Computed values

amorphous ternary oxide containing indium and zinc in a mole ratio of 1 to 5, Zn atom (bonded to 4 O; 3.69 Å from the defect) at an O vacancy holding one H (charge +1; as H on metal; the missing O was bonded to 4 Zn; nearest metals Zn at 1.9 Å, Zn at 2.0 Å, Zn at 2.0 Å, Zn at 2.6 Å and In at 3.0 Å) | r2SCAN meta-GGA (remark: not checked against measurements; a learned potential made the glass; without the cell's charged background, about 0.2 eV higher per unit of positive charge; with the core hole its sign may differ) | initial-state Zn 1s binding-energy shift (relative to its element's mean in the defect-free film): 0.13 eV | initial-state Zn 1s binding-energy shift (relative to the same atom without the defect): -0.08 eV
amorphous Ga-Zn oxide (Ga:Zn = 2:1), Zn atom (neighbours O at 1.86, 2.00, 2.09 and 2.29 Å; nearest metal Ga at 2.85 Å; 3.85 Å from the defect) at an O vacancy (charge +2; the missing O was bonded to 2 Ga and 2 Zn; nearest metals Ga at 2.1 Å, Ga at 2.3 Å, Zn at 2.4 Å, Zn at 2.7 Å and Ga at 3.6 Å) | r2SCAN meta-GGA (remark: not checked against measurements; a learned potential made the glass; without the cell's charged background, about 0.2 eV higher per unit of positive charge; with the core hole its sign may differ) | initial-state Zn 1s binding-energy shift (relative to its element's mean in the defect-free film): 0.40 eV | initial-state Zn 1s binding-energy shift (relative to the same atom without the defect): 0.94 eV
amorphous ternary oxide containing gallium and zinc in a mole ratio of 1 to 2, Zn atom (bonded to 5 O; 3.92 Å from the defect) at an O vacancy holding one H (charge +1; as H on metal; the missing O was bonded to 1 Ga and 2 Zn; nearest metals Ga at 1.7 Å, Zn at 2.0 Å, Zn at 2.1 Å, Ga at 3.0 Å and Zn at 3.4 Å) | r2SCAN meta-GGA (remark: not checked against measurements; a learned potential made the glass; without the cell's charged background, about 0.2 eV higher per unit of positive charge; with the core hole its sign may differ) | initial-state Zn 1s binding-energy shift (relative to its element's mean in the defect-free film): 0.15 eV | initial-state Zn 1s binding-energy shift (relative to the same atom without the defect): 0.10 eV
amorphous In-Ga-Zn oxide (In:Ga:Zn = 1:3:6), Zn atom (with a share of the trapped electrons; neighbours O at 1.93, 2.02 and 2.12 Å; nearest metal Zn at 2.51 Å; 2.54 Å from the defect) at interstitial H (charge -1; as a hydroxyl; nearest metals Zn at 2.5 Å, Ga at 2.5 Å, Zn at 2.5 Å, Ga at 2.7 Å and Zn at 3.0 Å) | r2SCAN meta-GGA (remark: not checked against measurements; a learned potential made the glass; metals trap two of the electrons, and in HSE06 such forms are almost never as stable as charge +1; includes a lasting rearrangement of the glass; without the cell's charged background, about 0.2 eV higher per unit of positive charge; with the core hole its sign may differ) | initial-state Zn 1s binding-energy shift (relative to its element's mean in the defect-free film): 0.74 eV | initial-state Zn 1s binding-energy shift (relative to the same atom without the defect): 0.83 eV
amorphous In-Zn oxide (In:Zn = 2:1), Zn atom (neighbours O at 1.95, 2.04, 2.05, 2.11 and 2.45 Å; H at 1.97 Å; nearest metal Zn at 2.72 Å; 1.97 Å from the defect) at interstitial H (charge -1; as H on metal; nearest metals Zn at 2.0 Å, In at 2.0 Å, Zn at 2.0 Å, Zn at 2.3 Å and Zn at 3.1 Å) | r2SCAN meta-GGA (remark: not checked against measurements; a learned potential made the glass; it may ionize in a larger cell; usually not the lowest form at this charge; without the cell's charged background, about 0.2 eV higher per unit of positive charge; with the core hole its sign may differ) | initial-state Zn 1s binding-energy shift (relative to its element's mean in the defect-free film): -0.09 eV | initial-state Zn 1s binding-energy shift (relative to the same atom without the defect): -0.10 eV
amorphous 2:1:2 indium-gallium-zinc oxide, Zn atom (bonded to 4 O and 1 H; to 4 O without the defect; 1.97 Å from the defect) at an O vacancy with one H 2.2 Å away (charge -1; as H on metal; the missing O was bonded to 3 In and 1 Ga; the metals nearest to the vacant site are Ga at 1.6 Å, In at 2.2 Å, In at 2.5 Å, In at 2.5 Å and Ga at 3.4 Å) | r2SCAN meta-GGA (remark: not checked against measurements; a learned potential made the glass; it may ionize in a larger cell; metals trap two of the electrons, and in HSE06 such forms are almost never as stable as charge +1; without the cell's charged background, about 0.2 eV higher per unit of positive charge; with the core hole its sign may differ) | initial-state Zn 1s binding-energy shift (relative to its element's mean in the defect-free film): 0.15 eV | initial-state Zn 1s binding-energy shift (relative to the same atom without the defect): 0.04 eV
amorphous ternary oxide containing indium and zinc in a mole ratio of 1 to 2, Zn atom (bonded to 4 O; 3.20 Å from the defect) at an O vacancy holding one H (charge -1; as H on metal; the missing O was bonded to 4 Zn; nearest metals Zn at 1.7 Å, Zn at 1.8 Å, Zn at 2.3 Å, Zn at 3.2 Å and Zn at 3.4 Å) | r2SCAN meta-GGA (remark: not checked against measurements; a learned potential made the glass; it may ionize in a larger cell; metals trap two of the electrons, and in HSE06 such forms are almost never as stable as charge +1; includes a lasting rearrangement of the glass; without the cell's charged background, about 0.2 eV higher per unit of positive charge; with the core hole its sign may differ) | initial-state Zn 1s binding-energy shift (relative to its element's mean in the defect-free film): 0.05 eV | initial-state Zn 1s binding-energy shift (relative to the same atom without the defect): -0.11 eV
reduced-density amorphous InGaZnO₄ (ρ = 4.75 g cm⁻³), Zn atom (bonded to 4 O; 3.28 Å from the defect) at an O vacancy holding two H (charge 0; as two H on metals; the missing O was bonded to 2 In, 1 Ga and 1 Zn; nearest metals In at 2.0 Å, Ga at 2.3 Å, Zn at 2.6 Å, In at 2.6 Å and Zn at 3.5 Å) | r2SCAN meta-GGA (remark: not checked against measurements; a learned potential made the glass; includes a lasting rearrangement of the glass; with the core hole its sign may differ) | initial-state Zn 1s binding-energy shift (relative to its element's mean in the defect-free film): 0.48 eV | initial-state Zn 1s binding-energy shift (relative to the same atom without the defect): 0.12 eV
amorphous ternary oxide containing gallium and zinc in a mole ratio of 1 to 1, Zn atom (with a share of the trapped electrons; neighbours O at 1.93, 2.08 and 2.11 Å; nearest metal Ga at 2.39 Å; 1.62 Å from the defect) at an O vacancy with one H 2.4 Å away (charge -1; as H on metal; the missing O was bonded to 1 Ga and 2 Zn; the metals nearest to the vacant site are Ga at 1.4 Å, Zn at 1.6 Å, Zn at 1.7 Å, Ga at 3.3 Å and Ga at 3.4 Å) | r2SCAN meta-GGA (remark: not checked against measurements; a learned potential made the glass; metals trap two of the electrons; without the cell's charged background, about 0.2 eV higher per unit of positive charge; with the core hole its sign may differ) | initial-state Zn 1s binding-energy shift (relative to its element's mean in the defect-free film): 1.23 eV | initial-state Zn 1s binding-energy shift (relative to the same atom without the defect): 1.21 eV
amorphous In-Zn oxide (In:Zn = 1:3), Zn atom (bonded to 5 O; 3.81 Å from the defect) at interstitial H (charge -1; as H on metal; nearest metals Zn at 1.6 Å, In at 1.9 Å, Zn at 2.7 Å, Zn at 3.0 Å and Zn at 3.1 Å) | r2SCAN meta-GGA (remark: not checked against measurements; a learned potential made the glass; usually not the lowest form at this charge; without the cell's charged background, about 0.2 eV higher per unit of positive charge; with the core hole its sign may differ) | initial-state Zn 1s binding-energy shift (relative to its element's mean in the defect-free film): 0.04 eV | initial-state Zn 1s binding-energy shift (relative to the same atom without the defect): 0.08 eV
amorphous ternary oxide containing gallium and zinc in a mole ratio of 1 to 5, Zn atom (bonded to 4 O; 3.61 Å from the defect) at an O vacancy (charge 0; the missing O was bonded to 4 Zn; nearest metals Zn at 1.5 Å, Zn at 1.8 Å, Zn at 1.9 Å, Zn at 2.5 Å and Zn at 3.3 Å) | r2SCAN meta-GGA (remark: not checked against measurements; a learned potential made the glass; with the core hole its sign may differ) | initial-state Zn 1s binding-energy shift (relative to its element's mean in the defect-free film): -0.24 eV | initial-state Zn 1s binding-energy shift (relative to the same atom without the defect): 0.29 eV
amorphous 4:2:3 indium-gallium-zinc oxide, Zn atom (bonded to 4 O; to 5 O without the defect; 2.73 Å from the defect) at an O vacancy (charge +2; the missing O was bonded to 1 In, 1 Ga and 1 Zn; nearest metals In at 2.3 Å, Zn at 2.7 Å, Zn at 2.7 Å, Ga at 3.2 Å and Ga at 3.4 Å) | r2SCAN meta-GGA (remark: not checked against measurements; a learned potential made the glass; includes a lasting rearrangement of the glass; without the cell's charged background, about 0.2 eV higher per unit of positive charge; with the core hole its sign may differ) | initial-state Zn 1s binding-energy shift (relative to its element's mean in the defect-free film): 0.23 eV | initial-state Zn 1s binding-energy shift (relative to the same atom without the defect): 0.02 eV